Q: What does GGA-PBEsol give for NbWGe2Si2 (Cm)?
A: The calculated bandgap is 0.0 eV.

Q: What does PW91 give for rock salt calcium sulfide (pressure: 0.5 GPa)?
A: The electron band mass is 0.43 mₑ.

Q: What does HSE06@PBE give for MgCd2Zn3O6 (Cm) (+3.6% biaxial strain in the (100) plane, other dimensions held)?
A: The calculated min. direct gap is 2.010 eV.

Q: What does GGA-PBE give for Co2NiSi6 (P-3m1) ((11-20) biaxial strain, ε_∥ = +2.4%, ε_⊥ = 0)?
A: The average nearest-neighbor distance ⟨d_NN⟩ is 2.341 Å, the shortest Si–X distance (X in the first shell) is 2.329 Å and the distance from silicon to the furthest atom in its first coordination sphere is 2.768 Å.

Q: What does GGA-PBEsol give for ordered VSe0.5Te0.5 (C2/m)?
A: The ΔE_f is -0.3 eV per atom.

Task: estimate the rVV10 result for AlBNP (P-6m2).
Answer: atomic volume 16 Å^3/atom

Q: What does GGA-PBEsol give for an isolated sheet of zirconium diselenide?
A: The calculated bandgap is 0.3 eV.

Task: estimate the WC result for SbGaS2Te (Imm2) (remark: doubtful: it includes the strain energy of another functional's geometry).
Answer: ΔE_f -0.2 eV per atom